diamond-cubic Ge in Fd-3m, B on Ge's site next to P on Ge's site, at the measured lattice, charge 0, C3v symmetry by HSE06 -> B–P bond length at the defect (64-site supercell, single k-point) 2.074 Å